Calculated properties

1. Cu₃Co₃Ni₅ in Cm, #8: MACE-MPA-0 (machine-learned potential) E_f 0.07 eV atom⁻¹
2. Nb₃Se₄(0001) in P6₃/m, #176, t_film = 8.6 Å: r2SCAN work function φ 4.32 eV
3. CoSe, S substituting for Se in a sheet, 1 in 18: r2SCAN length of lattice vector a 3.696 angstrom, thickness d from the bottommost to the topmost atom 3.079 angstrom, mean dopant–neighbour distance over the 4 closest atoms 2.122 angstrom, relative variation of the area per atom -0.548 %
4. SrSbAsO₆(112̄0) in P312, #149, t_film = 10.2 Å: PBEsol conduction band minimum below the vacuum level 4.81 eV
5. RhThSb in F4̄3m, #216, Te replacing Sb, site fraction 1/8: PBEsol energy of substitution 0.28 eV
6. Ba2Sr2HfSnS8 in Pm: PBEsol E_f -1.65 eV atom⁻¹
7. In₃Fe₂Hf₃ in P31m, #157: r2SCAN length of lattice vector a 7.252 angstrom, c 3.231 angstrom
8. MnLa₂BaS₅ in I4/mcm, #140: PBEsol+DMFT (remark: not the ground state) maximum dynamically screened moment of a d shell in the paramagnetic state 4.557 μB, largest instantaneous d-electron local moment 4.606 μB
9. Li8TeSe3O16 in P2, neutral Li vacancy (site 3 of 5), 28-atom cell: r2SCAN total spin moment per cell 1.001 μB
10. Ga₅Ge(100) in Cmmm, #65, t_film = 11.7 Å: HSE06 computed energy band gap 0.00 eV
11. PdRh₄La₆ in I4̄2m, #121, Zn replacing Pd, site fraction 1/4: PBEsol energy of substitution 1.06 eV
12. Nb₄BaLi₃O₁₂ in Im3̄, #204, Au replacing Li, site fraction 1/6: LDA electronic density of states near the Fermi level (within about 0.4 eV) 0.144 states/eV per atom
13. AuCs₄Br₃ in Cmmm, #65, neutral Br-on-Au antisite defect, relative to the pure elements, supercell of 32 atoms: HSE06 ΔE_f -3.45 eV
14. MoLa₆O₁₂ in R3̄, #148: SevenNet-l3i5 (machine-learned potential) second-order elastic constant C44 49.07 GPa, Hill-averaged Poisson ratio 0.320
15. In₂Zn₂Mg₂Sr in R3̄m, #166: PET-MAD-S 1.6 (machine-learned potential) incompressibility 45 GPa
16. Ga₅InBAs₇ in R3m, #160: HSE06 computed ε(lowest unoccupied) − ε(highest occupied) 0.170 eV
17. Ti₂SiAsTe₂, sheet: HISS electronic density of states near the Fermi level (within about 0.4 eV) 0.247 states/eV per atom
18. CrHf₄N₃ in P6₃/mmc, #194: HSE06 maximum spin magnetic moment on a single atom 3.441 μB
19. AlIn₂As₃ in Pm, #6, Fe replacing Al (site 1 of 2), site fraction 1/4: PBEsol energy of substitution 2.23 eV
20. NiCoMo₂(100) in I4/mmm, #139, t_film = 3.7 Å: PBEsol+SOC net spin moment 0.00 μB per atom
21. Zr₂YCa₃N₆(010) in C2/m, #12, t_film = 15.1 Å: HISS electronic density of states near the Fermi level (within about 0.2 eV) 0.235 states/eV per atom
22. OsSbTe(110) in P2₁/c, #14, t_film = 8.9 Å: r2SCAN mean nearest-neighbor separation 2.570 angstrom, slab thickness d between the centres of the outermost atoms 8.836 angstrom, minimum atomic pair distance r_min 2.499 angstrom
23. RuCaP in P4/nmm, #129: PET-OMAD-S (machine-learned potential) wavenumber of the lowest-lying optical phonon at the Brillouin zone centre (negative if imaginary) 150.5 1/cm
24. Y₅C in R3̄m, #166: LDA electronic density of states near the Fermi level (within about 0.4 eV) 1.255 states/eV per atom
25. Mn4Pd3Ni in Fmmm: r2SCAN electronic density of states near the Fermi level (within about 0.4 eV) 0.346 states/eV per atom, spin polarization around the Fermi energy -22.00 %, maximum spin magnetic moment on a single atom 4.141 μB
26. Mn₃Se₄Te₂ in P3m1, #156, neutral Te-on-Se antisite defect (site 1 of 4), 36-atom simulation cell: HSE06 maximum spin magnetic moment on a single atom 3.936 μB
27. AlAsO₄ in P2₁, #4: SevenNet-l3i5 (machine-learned potential) (remark: without LO-TO splitting) highest phonon wavenumber at q = 0 (without LO–TO splitting) 1046 1/cm
28. ordered KLi₂As₀.₅Sb₀.₅ in Pmm2, #25, Cs replacing K (site 2 of 2), site fraction 1/8: r2SCAN computed maximum gap around the Fermi energy 1.099 eV, computed ε(lowest unoccupied) − ε(highest occupied) 1.099 eV
29. UB2O6, neutral O vacancy (next to 1 U) in a sheet, 27-atom cell: LDA+U maximum spin magnetic moment on a single atom 1.377 μB
30. pucherite (VBiO₄), (010) surface, t_film = 11.9 Å: MACE-MPA-0 (machine-learned potential) surface formation energy 0.24 J/m^2
31. ordered BaTe₀.₇₅Se₀.₂₅S in Cm, #8: rev-vdW-DF2 E_f -1.42 eV atom⁻¹
32. BaO₆Cl₂ in Fdd2, #43, Se replacing Cl, site fraction 1/8: B3PW91 computed maximum gap around the Fermi energy 4.800 eV, computed ε(lowest unoccupied) − ε(highest occupied) 2.643 eV, total spin moment per cell 1 μB, maximum spin magnetic moment on a single atom 0.219 μB